Simulation summary

crystal, system, functional, remark, segregation energy from its most stable site in bulk Mo (negative if bound) (most stable site) [eV]
Sn in bcc Mo (at the Σ7 (321)[1̄11] STGB), 1.08 at/nm² of solute, RPBE, the same calculation in r2SCAN missed its lab check, -0.91